DFT results

RuAl in Pm-3m, no. 221, ledge along [011] on the (100) surface terminated by the Al layer, unreconstructed, one layer high, from the vicinal (6 -1 1) surface with terraces 12.6 Å wide, lowest-energy edge termination in PBEsol at midway chemical potentials, whose least coordinated atom is Al with 6 neighbours, stoichiometric by LDA on rescaled PBEsol geometries (remark: such dipoles came out smaller than the few measured ones) -> step dipole per period along the edge (positive values lower the work function) -0.712 D